compound & space group & system & method & computed Eg [eV] \\
\hline
BaPbF4 & P4/mmm & - & N12-SX & 5.48 \\
PtCo4Pd intermetallic & P2/m, No. 10 & in the MnCo4Pd lattice & PBEsol+SOC & 0.00 \\
TiNiCuAl & P-6m2 & on the lattice of ZrNiCuAl & DFT-HSE06 & 0.00 \\
hafnium tungsten vanadium carbide HfW2VC4 & P4/mmm, No. 123 & in the HfTa2VC4 lattice & DFT-HSE06 & 0.00 \\